1. non-crystalline In–Ga–Zn oxide with [In]:[Ga]:[Zn] = 1:4:1, Ga atom (with a share of the trapped electrons; neighbours O at 1.91, 1.93 and 1.97 Å; nearest metal Zn at 2.56 Å; 3.16 Å from the defect) at interstitial H (charge -1; as a hydroxyl; nearest metals Ga at 2.4 Å, Ga at 2.6 Å, Zn at 2.7 Å, Ga at 2.8 Å and In at 3.0 Å): r2SCAN meta-GGA (remark: a learned potential made the glass; it may ionize in a larger cell; metals trap two of the electrons, and in HSE06 such forms are almost never as stable as charge +1) increase in s-electron count within the atomic sphere relative to the same atom without the defect 0.14
2. non-crystalline In–Ga–Zn oxide with [In]:[Ga]:[Zn] = 10:1:1, In atom (with a share of the trapped electrons; neighbours O at 2.04, 2.29, 2.41 and 2.55 Å; nearest metal In at 2.98 Å; 2.51 Å from the defect) at interstitial H (charge -1; as a hydroxyl; nearest metals In at 2.5 Å, In at 2.6 Å, In at 2.7 Å, In at 2.7 Å and In at 3.0 Å): r2SCAN meta-GGA (remark: a learned potential made the glass; it may ionize in a larger cell; metals trap two of the electrons, and in HSE06 such forms are almost never as stable as charge +1; includes a lasting rearrangement of the glass) increase in s-electron count within the atomic sphere relative to the same atom without the defect 0.23
3. non-crystalline In–Ga–Zn oxide with [In]:[Ga]:[Zn] = 1:3:6, Zn atom (with a share of the trapped electrons; neighbours O at 1.98, 2.04 and 2.18 Å; nearest metal Ga at 2.61 Å; 1.67 Å from the defect) at an O vacancy (charge 0; the missing O was bonded to 1 Ga and 3 Zn; nearest metals Ga at 1.6 Å, Zn at 1.7 Å, Zn at 1.8 Å, Zn at 2.7 Å and Zn at 3.0 Å): r2SCAN meta-GGA (remark: a learned potential made the glass) increase in s-electron count within the atomic sphere relative to the same atom without the defect 0.06
4. non-crystalline In–Ga–Zn oxide with [In]:[Ga]:[Zn] = 4:1:1, In atom (with a share of the trapped electrons; neighbours O at 2.15, 2.20, 2.25 and 2.29 Å; nearest metal In at 2.90 Å; 2.04 Å from the defect) at an O vacancy holding one H (charge -1; as H on metal; the missing O was bonded to 4 In; nearest metals In at 1.6 Å, In at 2.0 Å, In at 2.3 Å, In at 2.7 Å and In at 3.8 Å): r2SCAN meta-GGA (remark: a learned potential made the glass; it may ionize in a larger cell; metals trap two of the electrons, and in HSE06 such forms are almost never as stable as charge +1) increase in s-electron count within the atomic sphere relative to the same atom without the defect 0.12
5. a-InGaZnO<sub>4</sub> (low density, 5.24 g/cc), In atom (with a share of the trapped electrons; neighbours O at 2.12, 2.12, 2.16 and 2.50 Å; nearest metal Zn at 2.69 Å; 1.7 Å from the defect) at an O vacancy with one H 2.5 Å away (charge -1; as H on metal; the missing O was bonded to 2 In and 2 Zn; the metals nearest to the vacant site are In at 1.7 Å, Zn at 1.8 Å, In at 2.1 Å, Zn at 2.3 Å and Ga at 3.4 Å): r2SCAN meta-GGA (remark: a learned potential made the glass; it may ionize in a larger cell; metals trap two of the electrons, and in HSE06 such forms are almost never as stable as charge +1) increase in s-electron count within the atomic sphere relative to the same atom without the defect 0.13
6. non-crystalline In–Ga–Zn oxide with [In]:[Ga]:[Zn] = 2:3:1, In atom (with a share of the trapped electrons; neighbours O at 2.09, 2.24, 2.32, 2.36 and 2.43 Å; nearest metal Ga at 2.66 Å; 1.85 Å from the defect) at an O vacancy (charge 0; the missing O was bonded to 2 In and 2 Ga; nearest metals Ga at 1.6 Å, In at 1.8 Å, In at 2.5 Å, Ga at 2.8 Å and Zn at 2.9 Å): r2SCAN meta-GGA (remark: a learned potential made the glass) increase in s-electron count within the atomic sphere relative to the same atom without the defect 0.11